When the junction between In₀.₄₃₇₅Ga₀.₅₆₂₅As₀.₅₆₂₅P₀.₄₃₇₅ and Ga₀.₆₂₅Al₀.₃₇₅As, strained to GaAs (001) is calculated with HSE06 + SOC, the conduction band offset ΔE_c (positive if lower in the first layer) is 0.412 eV, the valence band offset ΔE_v (positive if lower in the second layer) is 0.119 eV, the computed band gap E_g of the first layer is 1.28 eV and the computed band gap E_g of the second layer is 1.81 eV.